Computed values

Calculations on a Si dangling bond backed by three C near the nitrided SiO2/4H-SiC interface on the polar faces (0.7 Å into the 4H-SiC from interface 1, the Si face, (0001), of 4H-SiC against nitrided SiO2, total charge 0, reaction: Si-H + HF → Si-F + H2) with RPBE + transition-state theory with a kT/h prefactor (remark: one path at one site in one model; not checked against measurements) yield a log₁₀ of the forward reaction rate (s⁻¹) including zero-point energy at 125 °C of -6.2 and a log₁₀ of the forward reaction rate (s⁻¹) including zero-point energy at 400 °C of 1.8.